With PET-OMAD-S (machine-learned potential), we obtain for Ir3PtSi4 in P4/mmm an isotropic shear modulus μ (Hill approximation) of 38.16 GPa, an E_VRH of 108.7 GPa, an elastic stiffness constant C11 of 340.0 GPa, an elastic stiffness constant C12 of 176.3 GPa, an elastic stiffness constant C13 of 203.1 GPa and an elastic stiffness constant C33 of 326.5 GPa.
Calculations on Sr5MgS6 in C2/m, no. 12 with SevenNet-0 (machine-learned potential) yield an isotropic shear modulus μ (Hill approximation) of 24.39 GPa, an E_VRH of 62.95 GPa, a Poisson's ratio (Hill) of 0.290, a longitudinal sound velocity vl (polycrystalline) of 4.896 km s⁻¹, a transverse elastic wave velocity in the polycrystal of 2.661 km s⁻¹ and a ΘD (elastic) of 297.2 K.
With MACE-MPA-0+D3(BJ) (machine-learned potential), we obtain for AsSBr in P2_1/m, no. 11 an isotropic shear modulus μ (Hill approximation) of 8.26 GPa, an E_VRH of 22.10 GPa and a Poisson's ratio (Hill) of 0.338.
Calculations on La2ZrTiGe2 in Immm with PET-OMat-S (machine-learned potential) yield an isotropic shear modulus μ (Hill approximation) of 21.42 GPa, an E_VRH of 57.13 GPa, a Poisson's ratio (Hill) of 0.334, a longitudinal sound velocity vl (polycrystalline) of 3.681 km s⁻¹, a transverse elastic wave velocity in the polycrystal of 1.838 km s⁻¹ and a ΘD (elastic) of 211.3 K.